Calculated properties

Within PBEsol, SrCaHf2O6 (P4/mmm) (remark: doubtful) is found to have a harmonic average of the effective mass of holes over crystal directions of 1.224 m_e.
Within OFR2, ZrLiNaF6 (P312, trigonal) (on the lattice of NaLiTiF6) is found to have a harmonic average of the effective mass of holes over crystal directions of 2.117 m_e.